Simulation summary

At the rVV10 level, C10H12N2O8S2 (space group P-1, No. 2) (remark: without LO-TO splitting) shows a highest phonon wavenumber at q = 0 (without LO–TO splitting) of 3174 cm^-1. At the MACE-MPA-0 (machine-learned potential) level, CaYIr2Ga (space group Imm2, No. 44) (remark: without LO-TO splitting) shows a highest phonon wavenumber at q = 0 (without LO–TO splitting) of 205 cm^-1. According to PET-OMAD-S (machine-learned potential), K3BrI2 (space group Imm2, No. 44) (remark: without LO-TO splitting) has a highest phonon wavenumber at q = 0 (without LO–TO splitting) of 121 cm^-1. At the PET-OMat-S (machine-learned potential) level, YFeGa5 (space group P4/mmm, No. 123) (remark: without LO-TO splitting) shows a highest phonon wavenumber at q = 0 (without LO–TO splitting) of 261 cm^-1. According to SevenNet-l3i5 (machine-learned potential), Ta4NbMo5 (space group P4/mmm) (remark: without LO-TO splitting) has a highest phonon wavenumber at q = 0 (without LO–TO splitting) of 203 cm^-1. At the PET-MAD-S 1.6 (machine-learned potential) level, Ag3Au3Sn2 (space group R3m, No. 160) (remark: without LO-TO splitting) shows a highest phonon wavenumber at q = 0 (without LO–TO splitting) of 128 cm^-1. According to PET-MAD-S 1.6 (machine-learned potential), Sc3Ti3P2As3Sb (space group Cm, No. 8) (remark: without LO-TO splitting) has a highest phonon wavenumber at q = 0 (without LO–TO splitting) of 343 cm^-1. At the HSE06 level, TaHf7 (space group I4/mmm) (remark: without LO-TO splitting) shows a highest phonon wavenumber at q = 0 (without LO–TO splitting) of 140 cm^-1. At the PBEsol level, YRu2Li3 (space group P6/mmm, No. 191) (remark: without LO-TO splitting) shows a highest phonon wavenumber at q = 0 (without LO–TO splitting) of 617 cm^-1. At the rVV10 level, C5H5NO3S (space group P21/c) (at 4 GPa) (remark: without LO-TO splitting) shows a highest phonon wavenumber at q = 0 (without LO–TO splitting) of 3224 cm^-1. According to BEEF-vdW, TaZnIn2 (space group P4/mmm, No. 123) (remark: without LO-TO splitting) has a highest phonon wavenumber at q = 0 (without LO–TO splitting) of 176 cm^-1. At the PET-OMat-S (machine-learned potential) level, Y4Te3S4 (space group C2/m, No. 12) (remark: without LO-TO splitting) shows a highest phonon wavenumber at q = 0 (without LO–TO splitting) of 307 cm^-1. According to PET-OMat-S (machine-learned potential), SrMgLi2Ga2 (space group P-3m1, No. 164) (remark: without LO-TO splitting) has a highest phonon wavenumber at q = 0 (without LO–TO splitting) of 360 cm^-1. According to MEAM (force field), Cr5Fe (space group Cmmm, No. 65) (remark: without LO-TO splitting) has a highest phonon wavenumber at q = 0 (without LO–TO splitting) of 275 cm^-1. According to PBEsol, Ca2Pd6B (space group Fm-3m, No. 225) (remark: without LO-TO splitting) has a highest phonon wavenumber at q = 0 (without LO–TO splitting) of 523 cm^-1. According to PBEsol, LaBaO2Br (space group I4mm, No. 107) (remark: without LO-TO splitting) has a highest phonon wavenumber at q = 0 (without LO–TO splitting) of 428 cm^-1. At the MACE-MPA-0 (machine-learned potential) level, MgAg4P2 (space group P4_2/mnm, No. 136) (remark: without LO-TO splitting) shows a highest phonon wavenumber at q = 0 (without LO–TO splitting) of 371 cm^-1. At the PET-MAD-S 1.6 (machine-learned potential) level, ZrTi3Bi2P2 (space group P3m1, No. 156) (remark: without LO-TO splitting) shows a highest phonon wavenumber at q = 0 (without LO–TO splitting) of 392 cm^-1. At the PBEsol level, MoW6Al (space group R-3m, No. 166) (remark: without LO-TO splitting) shows a highest phonon wavenumber at q = 0 (without LO–TO splitting) of 319 cm^-1. At the PBEsol level, Na2Al2As3 (space group P2_1/c, No. 14) (biaxial ε∥ = +1.2%, (010) plane) (remark: without LO-TO splitting) shows a highest phonon wavenumber at q = 0 (without LO–TO splitting) of 369 cm^-1. At the MACE-MPA-0 (machine-learned potential) level, CaCdPH (space group P6_3mc, No. 186) (remark: without LO-TO splitting) shows a highest phonon wavenumber at q = 0 (without LO–TO splitting) of 1369 cm^-1. According to MACE-MPA-0+D3(BJ) (machine-learned potential), Ca2MoO5 (space group I4mm, No. 107) (remark: without LO-TO splitting) has a highest phonon wavenumber at q = 0 (without LO–TO splitting) of 851 cm^-1. At the PET-OMAD-S+D3(BJ) (machine-learned potential) level, Cd2Hg3S2Te3 (space group Cm, No. 8) (remark: without LO-TO splitting) shows a highest phonon wavenumber at q = 0 (without LO–TO splitting) of 273 cm^-1. At the rVV10 level, C6H6N2O2Te (space group P-1) (at 1 GPa) (remark: without LO-TO splitting) shows a highest phonon wavenumber at q = 0 (without LO–TO splitting) of 3330 cm^-1. At the r²SCAN level, LiSr2AgP2 (space group P-6m2) (remark: without LO-TO splitting) shows a highest phonon wavenumber at q = 0 (without LO–TO splitting) of 398 cm^-1. At the HSE06 level, Po (space group P3221) (remark: without LO-TO splitting) shows a highest phonon wavenumber at q = 0 (without LO–TO splitting) of 106 cm^-1. According to PBEsol, Au4NiGa (space group Cmmm, No. 65) (remark: without LO-TO splitting) has a highest phonon wavenumber at q = 0 (without LO–TO splitting) of 196 cm^-1. At the vdW-DF-C09 level, Sr2PbO4 (space group I4/mmm, No. 139) (remark: without LO-TO splitting) shows a highest phonon wavenumber at q = 0 (without LO–TO splitting) of 652 cm^-1. At the PET-OMat-S (machine-learned potential) level, La4Ir3Cu (space group Pmm2, No. 25) (remark: without LO-TO splitting) shows a highest phonon wavenumber at q = 0 (without LO–TO splitting) of 161 cm^-1. According to WC, PbLiSeF (space group P4/nmm) (remark: without LO-TO splitting) has a highest phonon wavenumber at q = 0 (without LO–TO splitting) of 405 cm^-1. According to PET-OMat-S (machine-learned potential), Al3NiRh (space group P3m1) (remark: without LO-TO splitting) has a highest phonon wavenumber at q = 0 (without LO–TO splitting) of 360 cm^-1. According to PBEsol, Cu2CaSiTe4 (space group I-42m) (remark: without LO-TO splitting) has a highest phonon wavenumber at q = 0 (without LO–TO splitting) of 355 cm^-1.